DFT-r2SCAN run on amorphous indium zinc oxide with an atomic In:Zn ratio of 1:2, In atom (bonded to 4 O; to 5 O without the defect; 3.53 Å from the defect) at interstitial H (charge +1; as a hydroxyl; nearest metals Zn at 2.3 Å, In at 2.5 Å, In at 2.6 Å, In at 2.8 Å and In at 2.9 Å) (remark: not checked against measurements; a learned potential made the glass; without the cell's charged background, about 0.2 eV higher per unit of positive charge; with the core hole its sign may differ) finished: initial-state chemical shift of the In 1s binding energy from its mean in the defect-free film = 0.22 eV, In 1s binding energy shift in the initial-state approximation, relative to the same atom without the defect = 0.08 eV
DFT-r2SCAN run on AlSb (F-43m) with Si on 1.56% of the Al sites (2.7×10²⁰ cm⁻³), periodic array of neutral dopants, at the undoped r2SCAN+rVV10 lattice, no spin-orbit coupling (remark: not checked against measurements; the conduction band edge is ill-defined) finished: energy shift on doping of the lowest component of the split conduction band minimum = -0.179 eV, unfolded spectral weight of the lowest component of the split conduction band minimum = 20 %, shift of the second-lowest split CBM level upon doping = 0.012 eV, Bloch spectral weight of the next-to-lowest level of the split CB edge = 77 %